Calculations on Mn2SSe (R-3m) (spins alternating (10-10) planes) with RPBE yield a near-Fermi-level density of states (DOS, window half-width ≈ 0.4 eV) of 0.370 states/eV per atom and a largest local spin magnetic moment μ_spin of 4.204 Bohr magnetons.
Calculations on O4TiW (Pmn21) (+2.4% shear strain between [010] and [001]) with PBE (remark: doubtful: the average over energy may be far from the value at the Fermi level itself, and can even change the other way) yield a near-Fermi-level density of states (DOS, window half-width ≈ 0.4 eV) of 0.420 states/eV per atom.